Calculated properties

With r2SCAN, we obtain for the recoil ejection of Al from the surface of bare α-Al2O3(1-102) (Al atom 0.41 Å below the topmost atom, with 5 Al-O bonds to the surface, recoil along the outward surface normal, 1.22 nm² cell, 0 K) (remark: not checked against measurements) a vertical dissociation energy for removing a neutral aluminum atom at fixed geometry of 15.87 eV.
Calculations on the recoil ejection of Cl from the surface of Si₀.₅Ge₀.₅(100)-(2×1):H surface (initially one H per dimer atom) with HCl added at a coverage of 4.9 nm⁻² (outermost Cl atom with 1 Cl-Si bond to the surface, recoil along the outward surface normal, 1.22 nm² cell, 0 K) with HSE06 on r2SCAN geometries (remark: not checked against measurements) yield a vertical dissociation energy for removing a neutral chlorine atom at fixed geometry of 4.44 eV.
With HSE06 on r2SCAN geometries, we obtain for the recoil ejection of F from the surface of α-cristobalite SiO2(101) with 4.9 F per nm² (kick along the outward normal to the F atom, which has 1 F-Si bond to the surface and is outermost, 1.63 nm² cell at 0 K) (remark: not checked against measurements) a vertical dissociation energy for removing a neutral fluorine atom at fixed geometry of 6.93 eV.
Calculations on the recoil ejection of N from the surface of rearranged form of bare β-Si3N4(0001) (kick 50° from the outward normal at a random open azimuth to the N atom, which has 2 N-Si bonds to the surface and is outermost, 1.50 nm² cell at 0 K) with r2SCAN+rVV10 on r2SCAN geometries (remark: not checked against measurements) yield a vertical dissociation energy for removing a neutral nitrogen atom at fixed geometry of 7.54 eV.